Calculated properties

tetragonal AuGaNb2 [No. 123] by r2SCAN meta-GGA => Ga 4p orbital occupancy per atom 2.4, occupied Ga 4p band center relative to the Fermi level -3.25 eV